Calculated properties

Within rev-vdW-DF2, the band of the umbrella of CH3 bonded to N (4 modes per cell) at the reacting site after the step Hf-O-H* + SiH(NMe2)3 → Hf-O-SiH(NMe2)2* + HNMe2 (earlier: HfCl4 binds at O-H and loses Cl as HCl, then H2O replaces the grafted group's Cl with OH, releasing HCl (three times)) on α-cristobalite SiO2(101) with 4.9 single silanols per nm² (1.6 nm² cell) (remark: not checked against measurements; the product may have lower forms) is found to have an IR band intensity per simulation cell (electric field along the surface normal) of 0.9 km/mol.